Simulation summary

## monoclinic NiPdGeSi (Pm, No. 6), 1:1 superlattice
DFT (PBE) results
crystallographic density Dx: 7.640 g/cm^3
nearest-neighbor distance averaged over all atoms: 2.381 Å
lattice parameter a: 5.549 Å
length of lattice vector b: 3.457 Å
length of lattice vector c: 6.024 Å
lattice parameter β (conventional cell): 90.41 °